DFT results

rhombohedral Li₆OsO₆ (R-3) by r²SCAN => site magnetic moment (max.) 0.89 μ_B, magnetization 0.00 T
monoclinic CoF₄ (P2₁/c) by r2SCANh => site magnetic moment (max.) 2.25 μ_B, magnetization 0.57 T, lowest energy among non-FM spin configurations, referenced to FM 0.0 meV per magnetic atom
monoclinic Li₂Mn₃Cl₂F₈ (Cm) by r²SCAN => site magnetic moment (max.) 4.04 μ_B, magnetization 0.00 T, lowest energy among non-FM spin configurations, referenced to FM -42 meV per magnetic atom
Mn5FeGe2 (P-4m2) by r2SCAN+rVV10 => site magnetic moment (max.) 3.52 μ_B, magnetization 0.37 T, magnitude of the spin polarization at the Fermi level 21 %, lowest energy among non-FM spin configurations, referenced to FM -111 meV per magnetic atom
trigonal Zn₃MnS₄ (P3m1) by r²SCAN => site magnetic moment (max.) 4.10 μ_B, magnetization 0.00 T, lowest energy among non-FM spin configurations, referenced to FM -173 meV per magnetic atom
orthorhombic LiCoMnO₄ (Imma) by r²SCAN => site magnetic moment (max.) 2.54 μ_B, magnetization 0.00 T, lowest energy among non-FM spin configurations, referenced to FM -1 meV per magnetic atom
tetragonal SrCo₂Ga₂ (I4/mmm) by r²SCAN => site magnetic moment (max.) 1.32 μ_B, magnetization 0.00 T, magnitude of the spin polarization at the Fermi level 0.0 %, lowest energy among non-FM spin configurations, referenced to FM -69 meV per magnetic atom
tetragonal TiMnSb (P4/nmm) by r²SCAN => site magnetic moment (max.) 3.53 μ_B, magnetization 0.00 T, magnitude of the spin polarization at the Fermi level 0.0 %, lowest energy among non-FM spin configurations, referenced to FM -22 meV per magnetic atom